crystal, space group, theory, result
Ba₂SrNSb, P4/mmm, PET-MAD-S 1.6+D3(BJ) (machine-learned potential), elastic constant C44 35.54 GPa; Poisson's ratio νH in the Hill approximation 0.220; polycrystalline longitudinal sound velocity 4.064 km/s; polycrystalline shear wave velocity 2.435 km/s; Debye temperature (elastic) 256.2 K
Li₂BaSiS₄, I4̄2m, PET-MAD-S 1.6 (machine-learned potential), elastic constant C44 23.33 GPa; Poisson's ratio νH in the Hill approximation 0.270; polycrystalline longitudinal sound velocity 5.145 km/s; polycrystalline shear wave velocity 2.888 km/s; Debye temperature (elastic) 341.9 K
LiAgIn₂S₄ (lithium silver indium sulfide), I4̄, PET-OMat-S (machine-learned potential), elastic constant C44 24.16 GPa; Poisson's ratio νH in the Hill approximation 0.326; polycrystalline longitudinal sound velocity 4.019 km/s; polycrystalline shear wave velocity 2.044 km/s; Debye temperature (elastic) 235.5 K
HfRh₂Cu intermetallic, Fm3̄m, HSE, elastic constant C44 99.61 GPa; Poisson's ratio νH in the Hill approximation 0.347
SrCaO₂ (strontium calcium oxide), R3̄m, PET-OMat-S+D3(BJ) (machine-learned potential), elastic constant C44 69.93 GPa; Poisson's ratio νH in the Hill approximation 0.233; polycrystalline longitudinal sound velocity 6.574 km/s; polycrystalline shear wave velocity 3.881 km/s; Debye temperature (elastic) 514.3 K
In4AlSb5, R3m, MACE-MPA-0 (machine-learned potential), elastic constant C44 15.26 GPa; Poisson's ratio νH in the Hill approximation 0.312; empirically estimated Vickers hardness 2.703 GPa; polycrystalline longitudinal sound velocity 3.543 km/s; polycrystalline shear wave velocity 1.851 km/s; Debye temperature (elastic) 188.8 K
Pb₅SnS₅Te, P3m1, rVV10, elastic constant C44 21.11 GPa; Poisson's ratio νH in the Hill approximation 0.281; polycrystalline longitudinal sound velocity 2.906 km/s; polycrystalline shear wave velocity 1.603 km/s; Debye temperature (elastic) 172.7 K
InNiCu₂Sn₈ intermetallic, I4/mmm, MACE-MPA-0 (machine-learned potential), elastic constant C44 5.05 GPa; Poisson's ratio νH in the Hill approximation 0.444; polycrystalline longitudinal sound velocity 3.128 km/s; polycrystalline shear wave velocity 0.990 km/s; Debye temperature (elastic) 115.3 K
CsNaY2Se4, P-6m2, PET-OMAD-S (machine-learned potential), elastic constant C44 15.55 GPa; Poisson's ratio νH in the Hill approximation 0.277; polycrystalline longitudinal sound velocity 3.681 km/s; polycrystalline shear wave velocity 2.043 km/s; Debye temperature (elastic) 222.8 K
La₂PdNiSb₂ (lanthanum palladium nickel antimonide), P6̄m2, PET-OMat-S (machine-learned potential), elastic constant C44 34.75 GPa; Poisson's ratio νH in the Hill approximation 0.333; polycrystalline longitudinal sound velocity 3.894 km/s; polycrystalline shear wave velocity 1.947 km/s; Debye temperature (elastic) 223.0 K
In₂Ga₂AlAs₅ (indium gallium aluminum arsenide), R3m, GGA-PBEsol, elastic constant C44 29.69 GPa; Poisson's ratio νH in the Hill approximation 0.274; empirically estimated Vickers hardness 5.031 GPa; polycrystalline longitudinal sound velocity 4.561 km/s; polycrystalline shear wave velocity 2.544 km/s; Debye temperature (elastic) 289.0 K
Zn₃Al₂O₆ (zinc aluminum oxide), R3m, PET-OMat-S (machine-learned potential), elastic constant C44 49.62 GPa; Poisson's ratio νH in the Hill approximation 0.351; polycrystalline longitudinal sound velocity 6.970 km/s; polycrystalline shear wave velocity 3.338 km/s; Debye temperature (elastic) 504.5 K